ZrTi3Te8 (R-3m) was studied in r2SCAN+rVV10, where its nearest neighbours (Ti–Te) equals 2.78 Å and its nearest neighbours (Zr–Te) equals 2.87 Å.

Within r2SCAN+rVV10, Ta2PdTe7 (C2/m) is found to have a nearest neighbours (Ta–Te) of 2.67 Å and a nearest neighbours (Pd–Te) of 2.70 Å.

Pd2N2F3 (C2/m) was studied in r2SCAN+rVV10, where its nearest neighbours (N–N) equals 1.11 Å, its nearest neighbours (Pd–N) equals 1.93 Å and its nearest neighbours (Pd–F) equals 2.04 Å.

Within r2SCAN+rVV10, C6H8BKN4 (Cmc21) is found to have a nearest neighbours (C–H) of 1.08 Å, a nearest neighbours (B–H) of 1.21 Å, a nearest neighbours (C–N) of 1.34 Å and a nearest neighbours (K–H) of 2.64 Å.

Within r²SCAN, imiterite (Ag2HgS2) (#14) is found to have a nearest neighbours (Hg–S) of 2.39 Å and a nearest neighbours (Ag–S) of 2.50 Å.

Within r²SCAN, β-PtO2 (Pnnm) is found to have a nearest neighbours (Pt–O) of 2.00 Å.

Within r²SCAN, KRh2P2 (#139) is found to have a nearest neighbours (Rh–P) of 2.33 Å and a nearest neighbours (K–P) of 3.42 Å.

Sc2(SO4)3 (#167) was studied in r²SCAN, where its nearest neighbours (S–O) equals 1.47 Å and its nearest neighbours (Sc–O) equals 2.07 Å.